formula & system & method & remark & Gibbs energy rise at 25 °C (between the two points that set ωB97M-V's barrier) [kJ/mol] \\
\hline
GeH2F-GeH3 + CH3COOOH reaction (aqueous Ge-Ge oxidation, cluster model of Ge) & 3 further explicit waters, etchant at 1 mol/L, multistep oxidation & B3LYP-D4/C-PCM & this method missed its lab check; ωB97M-V's barriers for Ge and SiGe are far above those from measured etch rates & 99.6 \\
wet-etch step in which aqueous H2F3⁻ breaks the Ge-Si bond of the SiGe cluster model GeH2(SiH3)-SiH3 & 3 further explicit waters, etchant at 1 mol/L, direct path with no adduct & B3LYP-D4/C-PCM & this method missed its lab check; ωB97M-V's barriers for Ge and SiGe are far above those from measured etch rates & 179.5 \\
aqueous cleavage of the Si-O bond of Si(OH)-O at a corner of the cage Si4O6, whose other corners bear H (a cluster model of SiO2) by HF & 3 further explicit waters, etchant at 1 mol/L, associative path & B3LYP-D4/C-PCM & this method missed its lab check & 35.4 \\
aqueous oxidation of the Si-Si bond of SiH-Si across the dimer of a nine-atom cage cut from Si(100) and capped with H (a cluster model of silicon) by HO2⁻ & 3 further explicit waters, etchant at 1 mol/L, multistep oxidation & B3LYP-D4/C-PCM & this method missed its lab check & 55.1 \\
the aqueous cleavage of the Si-Si bond of Si(OH)2-Si on an edge of a ten-atom cage cut from silicon and capped with H, as on a (100) face (a cluster model of silicon) by F⁻ & 3 further explicit waters, etchant at 1 mol/L, associative path & B3LYP-D4/C-PCM & this method missed its lab check & 53.3 \\
the aqueous cleavage of the Si-O bond of Si(OH)F2-OSiH3 (a cluster model of SiO2) by HF2⁻ & 6 further explicit waters, etchant at 1 mol/L, associative path & B3LYP-D4/C-PCM & this method missed its lab check & 30.8 \\
aqueous Si-Br bond hydrolysis in the halogen-etched Si model cluster SiH2(SiH3)-Br & 3 further explicit waters, in pure water, associative path & B3LYP-D4/C-PCM & this method missed its lab check; rough, as its top isn't a saddle & 27.8 \\
aqueous cleavage of the Si-O bond of Si(CH2Cl)(OH)2-OSiH3 (a cluster model of a low-k film or a silane's monolayer) by acid hydrolysis with H3O⁺ & 3 further explicit waters, etchant at 1 mol/L, associative path & B3LYP-D4/C-PCM & this method missed its lab check; probably too high, as the hydronium must stay beside the bond & 102.1 \\